| Formula | Symmetry | Case | Method | Remark | Result |
|---|---|---|---|---|---|
| perovskite potassium magnesium trifluoride | Pm-3m | Cu substituting for Mg, 25% Cu | GGA-PBEsol | - | net spin magnetization integrated over the cell 1 μ_B; maximum local spin moment 0.767 μ_B |
| CaMg2Sb2 (calcium magnesium antimonide) | P-3m1 | (10-11) surface, 14.2 Å film | HSE06 hybrid DFT | - | calculated band gap 1.54 eV |
| InGaSSe | R3m | sheet, 2 layers | PBE+D3 | doubtful | ionization potential (IP) 5.28 eV |
| TaS4 (tantalum sulfide) | P4/mcc | - | GGA-PBEsol | - | formation enthalpy -0.65 eV per atom |
| Ga2NP | R3m | (11-20) surface, 3.5 Å film | GGA-PBEsol | - | ionization potential (IP) 5.74 eV |
| PdSn intermetallic | Pnma | - | DFT-LDA | - | electronic density of states near the Fermi level (within about 0.2 eV) 0.244 states/eV per atom |
| L12 Rh3Hf | - | (111) surface, 9.1 Å film | RPBE | doubtful: it includes the strain energy of another functional's geometry | surface energy per unit area 1.97 J/m² |
| Na2PtH6 (sodium platinum hydride) | Fm-3m | (110) surface, 7.7 Å film | GGA-PBEsol | - | calculated direct band gap 3.640 eV |